When CsSe3 [P-1, #2] (+2.4% strain along [001], no Poisson relaxation) is calculated with hybrid DFT (HSE06), the calculated bandgap energy is 1.8 eV.
When a 2D sheet of ordered HfS0.5Se1.5 is calculated with DFT (LDA), the electron affinity is 5.3 eV.